First-principles data

With DFT (PBEsol), we obtain for GaAl3Sb3As [Pmm2] (+1.5% (100) biaxial strain) a lowest ω_opt(Γ) (< 0 if imaginary) of 58.41 cm-1. Calculations on intermetallic SrAu2 [Fd-3m] with SevenNet-l3i5 (machine-learned potential) yield a lowest ω_opt(Γ) (< 0 if imaginary) of 33.51 cm-1. With r2SCAN+D3(BJ), we obtain for magnesium telluride (MgTe) [R-3m] (ε_[11-20] = +2%, uniaxial) a lowest ω_opt(Γ) (< 0 if imaginary) of 62.41 cm-1. Calculations on ScZrV2Sb2 [I4mm] with DFT (PBEsol) yield a lowest ω_opt(Γ) (< 0 if imaginary) of 100.0 cm-1. With r2SCAN meta-GGA, we obtain for Cs2KWF6 [Fm-3m] a lowest ω_opt(Γ) (< 0 if imaginary) of -43.00 cm-1. With r2SCAN meta-GGA, we obtain for Tl2ZrF6 [P-3m1] (+1% biaxial strain in the (0001) plane) a lowest ω_opt(Γ) (< 0 if imaginary) of 21.16 cm-1, a direction-averaged optical dielectric constant of 2.890, a static refractive index n(0) averaged over directions of 1.700 and a refractive index difference n_e − n_o of -0.037. With HSE06 hybrid DFT, we obtain for TiWVC3 [P3m1] (+1% biaxial strain in the (10-10) plane) a lowest ω_opt(Γ) (< 0 if imaginary) of 98.00 cm-1. Calculations on Pt3Cu2Ge [Cmmm] (on the lattice of Ni3Cu2Ge) with r2SCAN meta-GGA yield a lowest ω_opt(Γ) (< 0 if imaginary) of 109.3 cm-1. Calculations on intermetallic Y3AgGa2 [P4/mmm] (cell parameters taken from Sc3AgGa2) with DFT (PBEsol) yield a lowest ω_opt(Γ) (< 0 if imaginary) of 97.89 cm-1. Calculations on intermetallic SrCa2LaRh [P4/mmm] with DFT (PBEsol) yield a lowest ω_opt(Γ) (< 0 if imaginary) of 52.08 cm-1. With DFT-LDA, we obtain for ZrIn3 [I4/mmm] (+1.2% biaxial strain in the (001) plane) a lowest ω_opt(Γ) (< 0 if imaginary) of 76.84 cm-1. With HSE06 hybrid DFT, we obtain for Fe2InB2 [Cmmm] (on the lattice of Fe2AlB2) a lowest ω_opt(Γ) (< 0 if imaginary) of 170.0 cm-1. Calculations on ordered In0.5Al1.5O3 [R-3] with DFT (PBEsol) yield a lowest ω_opt(Γ) (< 0 if imaginary) of 127.2 cm-1, a direction-averaged optical dielectric constant of 3.526, a mean κ_lat (T = 300 K) of 10.93 W/(m K), a κ_lat ⊥ c at 300 K of 12.33 W/(m K), a κ_l,avg (300 K, no isotope scattering) of 10.94 W/(m K) and a static refractive index n(0) averaged over directions of 1.878. Calculations on barium hafnium telluride (BaHfTe3) [R-3c] with MACE-MPA-0 (machine-learned potential) yield a lowest ω_opt(Γ) (< 0 if imaginary) of -30.02 cm-1. With rVV10, we obtain for AgNCO [P21/m] (+1% (001) biaxial strain) a lowest ω_opt(Γ) (< 0 if imaginary) of 38.63 cm-1. With PET-OMat-S (machine-learned potential), we obtain for L12 FePt3 (+0.8% (001) biaxial strain) (remark: not the ground state) a lowest ω_opt(Γ) (< 0 if imaginary) of 100.0 cm-1.